DFT results

[GGA-PBEsol] Mg2Zn2SnSiO8 (space group Imm2): G_Hill = 61.97 GPa, VRH-averaged elastic modulus E = 165.3 GPa, highest zone-center phonon frequency of the computed cell = 763.0 1/cm, enthalpy of mixing ΔH_mix from the F-43m end members Mg4SnSiO8 and Zn4SnSiO8 = -4.840 meV/atom, Voigt-Reuss-Hill Poisson ratio ν_VRH = 0.334, polycrystalline longitudinal sound velocity = 6.968 km s⁻¹
[MACE-MPA-0+D3(BJ) (machine-learned potential)] YSc2N3 (space group Immm): G_Hill = 147.8 GPa, VRH-averaged elastic modulus E = 350.2 GPa, Voigt-Reuss-Hill Poisson ratio ν_VRH = 0.184, polycrystalline longitudinal sound velocity = 8.800 km s⁻¹, transverse wave speed cT in a polycrystalline solid = 5.474 km s⁻¹, Debye temperature ΘD from the average sound velocity = 776.3 K
[GGA-PBEsol] ordered Al0.25In0.75N (space group P-43m): G_Hill = 64.55 GPa, VRH-averaged elastic modulus E = 169.4 GPa, enthalpy of mixing ΔH_mix from the F-43m end members AlN and InN = 32.66 meV/atom, Voigt-Reuss-Hill Poisson ratio ν_VRH = 0.312, estimated Vickers hardness (empirical correlation) = 9.747 GPa, polycrystalline longitudinal sound velocity = 6.123 km s⁻¹
[MACE-MPA-0 (machine-learned potential)] Ta2V2CN3 (space group Fmm2): G_Hill = 116.8 GPa, VRH-averaged elastic modulus E = 309.4 GPa, highest zone-center phonon frequency of the computed cell = 528.5 1/cm, enthalpy of mixing ΔH_mix from the Pmm2 end members TaVN2 and TaVC2 = 30.65 meV/atom, Voigt-Reuss-Hill Poisson ratio ν_VRH = 0.324, polycrystalline longitudinal sound velocity = 6.480 km s⁻¹